Relaxed structures from a DFT study of Al(CH3CH(CH2)CH3)3 adsorbed on Al-terminated RuAl(100) precovered with 1.9 Me-amd per nm²

They can include metastable forms and reference structures, such as a clean host or a free molecule. Learned potentials proposed many of the starting structures, and made any amorphous part.

A slab (Al73C24H54N6Ru54), relaxed in rev-vdW-DF2 with the first 72 atoms held:
211
Lattice="12.6974 0 0 0 12.6974 0 0 0 32.5" pbc="T T F"
Al 0 0 6
Al 4.233 0 6
Al 8.465 0 6
Al 2.116 2.116 6
Al 6.349 2.116 6
Al 10.581 2.116 6
Al 0 4.233 6
Al 4.233 4.233 6
Al 8.465 4.233 6
Al 2.116 6.349 6
Al 6.349 6.349 6
Al 10.581 6.349 6
Al 0 8.465 6
Al 4.233 8.465 6
Al 8.465 8.465 6
Al 2.116 10.581 6
Al 6.349 10.581 6
Al 10.581 10.581 6
Ru 2.116 0 7.496
Ru 6.349 0 7.496
Ru 10.581 0 7.496
Ru 0 2.116 7.496
Ru 4.233 2.116 7.496
Ru 8.465 2.116 7.496
Ru 2.116 4.233 7.496
Ru 6.349 4.233 7.496
Ru 10.581 4.233 7.496
Ru 0 6.349 7.496
Ru 4.233 6.349 7.496
Ru 8.465 6.349 7.496
Ru 2.116 8.465 7.496
Ru 6.349 8.465 7.496
Ru 10.581 8.465 7.496
Ru 0 10.581 7.496
Ru 4.233 10.581 7.496
Ru 8.465 10.581 7.496
Al 0 0 8.993
Al 4.233 0 8.993
Al 8.465 0 8.993
Al 2.116 2.116 8.993
Al 6.349 2.116 8.993
Al 10.581 2.116 8.993
Al 0 4.233 8.993
Al 4.233 4.233 8.993
Al 8.465 4.233 8.993
Al 2.116 6.349 8.993
Al 6.349 6.349 8.993
Al 10.581 6.349 8.993
Al 0 8.465 8.993
Al 4.233 8.465 8.993
Al 8.465 8.465 8.993
Al 2.116 10.581 8.993
Al 6.349 10.581 8.993
Al 10.581 10.581 8.993
Ru 2.116 0 10.489
Ru 6.349 0 10.489
Ru 10.581 0 10.489
Ru 0 2.116 10.489
Ru 4.233 2.116 10.489
Ru 8.465 2.116 10.489
Ru 2.116 4.233 10.489
Ru 6.349 4.233 10.489
Ru 10.581 4.233 10.489
Ru 0 6.349 10.489
Ru 4.233 6.349 10.489
Ru 8.465 6.349 10.489
Ru 2.116 8.465 10.489
Ru 6.349 8.465 10.489
Ru 10.581 8.465 10.489
Ru 0 10.581 10.489
Ru 4.233 10.581 10.489
Ru 8.465 10.581 10.489
Al 8.459 0.013 11.931
Al 6.342 2.109 11.945
Al 10.566 6.338 11.943
Al 0 8.483 11.941
Al 10.594 10.578 11.929
Al 0.045 0.023 11.997
Al 2.097 2.087 12.004
Al 10.602 2.129 11.953
Al 4.217 4.241 11.956
Al 8.467 4.247 11.97
Al 12.685 4.213 11.978
Al 2.14 6.33 11.964
Al 6.342 6.363 11.984
Al 4.243 8.467 11.964
Al 8.446 8.451 11.964
Al 2.135 10.604 11.994
Al 6.341 10.561 11.968
Al 4.204 12.688 11.976
Ru 10.585 0 13.455
Ru 4.197 2.107 13.492
Ru 8.462 2.146 13.513
Ru 2.082 4.232 13.536
Ru 6.351 4.247 13.481
Ru 10.556 4.234 13.532
Ru 0.011 6.352 13.451
Ru 8.445 6.355 13.543
Ru 2.112 8.413 13.508
Ru 10.555 8.466 13.475
Ru 0.008 10.601 13.517
Ru 4.28 10.583 13.548
Ru 8.461 10.571 13.462
Ru 6.37 12.662 13.511
Ru 0.028 2.145 13.597
Ru 4.232 6.354 13.565
Ru 6.37 8.458 13.564
Ru 2.103 0.013 13.939
Al 8.496 0 14.701
Al 6.328 2.125 14.693
Al 10.586 2.115 14.723
Al 4.238 4.232 14.724
Al 10.587 6.358 14.696
Al 12.667 8.458 14.726
Al 10.557 10.57 14.706
Al 4.344 0.002 14.785
Al 4.253 8.469 14.752
Al 2.14 10.442 14.783
Al 12.555 0.026 14.882
Al 8.41 4.264 14.945
Al 12.664 4.316 14.925
Al 2.075 6.289 14.93
Al 8.456 8.485 14.914
Al 2.146 2.271 15.024
Al 6.377 6.313 14.954
Al 6.453 10.541 14.982
Al 1.904 0.149 16.597
H 11.79 12.12 16.642
H 9.031 2.396 16.944
N 8.005 4.211 16.892
N 12.548 4.828 16.853
N 6.6 6.088 16.911
N 1.667 6.3 16.863
N 8.464 8.756 16.862
N 7.064 10.638 16.901
H 11.005 3.451 17.001
H 9.403 6.903 17.049
H 6.103 12.492 16.958
H 4.889 1.803 17.062
H 1.284 3.042 17.134
H 3.541 3.958 17.129
H 3.275 7.61 17.061
H 5.63 7.925 17.101
C 2.127 2.333 17.223
C 12.637 12.458 17.29
C 7.235 5.095 17.548
C 0.589 5.768 17.456
C 7.918 9.797 17.509
H 9.952 0.33 17.554
C 8.467 3.039 17.634
C 11.431 4.264 17.602
C 9.299 7.836 17.627
H 2.472 9.969 17.578
C 6.739 11.88 17.612
H 4.112 12.098 17.644
C 5.928 7.081 17.74
C 2.439 7.234 17.665
C 3.32 3.115 17.824
H 10.612 4.985 17.775
H 10.316 8.237 17.8
H 0.182 11.482 17.755
H 7.639 12.486 17.825
H 12.004 1.725 17.889
H 1.761 1.69 18.049
C 4.605 2.309 18
H 7.632 2.422 18.014
H 1.85 8.105 17.988
H 4.903 9.867 18.037
C 3.077 12.006 18.017
H 5.022 6.679 18.222
C 11.97 0.707 18.312
H 5.436 2.971 18.288
C 2.864 10.539 18.448
C 10.497 0.329 18.513
H 9.126 3.289 18.483
H 6.578 7.491 18.531
H 11.745 3.837 18.571
H 2.866 6.752 18.564
H 8.865 7.567 18.604
H 6.195 11.716 18.554
H 12.624 7.4 18.673
H 4.495 1.543 18.783
C 0.17 6.331 18.799
C 4.181 9.879 18.866
H 10.43 12.01 18.935
H 3.053 12.64 18.925
C 8.296 10.005 18.96
H 1.998 4.311 19.09
C 7.083 5.001 19.054
H 9.371 9.843 19.113
H 9.983 1.017 19.206
C 2.932 3.74 19.172
H 11.992 5.834 19.221
H 4.031 8.842 19.21
H 0.855 10.73 19.347
H 8.047 11.002 19.328
H 7.369 4.024 19.449
H 6.05 5.206 19.363
H 7.72 5.757 19.544
H 0.982 6.281 19.537
H 1.04 0.887 19.634
H 3.72 4.414 19.551
H 7.763 9.276 19.595
C 1.866 10.389 19.601
C 12.65 0.741 19.686
H 4.63 10.441 19.704
H 2.778 2.951 19.927
H 1.793 9.338 19.925
H 12.476 12.494 20.226
H 12.231 1.554 20.301
H 2.205 10.979 20.47
